Ga3PAs2 (space group Pmn21) was studied in DFT (PBEsol), where its formation energy from the elements equals -0.34 eV atom⁻¹. In7AlAs3Sb5 (space group P3m1) was studied in DFT (PBE) (remark: doubtful: it includes the strain energy of another functional's geometry), where its formation energy from the elements equals -0.14 eV atom⁻¹. ScInTe3 (space group P3m1) was studied in PET-OMAD-S+D3(BJ) (machine-learned potential), where its formation energy from the elements equals -0.47 eV atom⁻¹. Within rev-vdW-DF2, ZrTa2C3 (space group P-3m1) (remark: doubtful: it includes the strain energy of another functional's geometry) is found to have a formation energy from the elements of -0.82 eV atom⁻¹.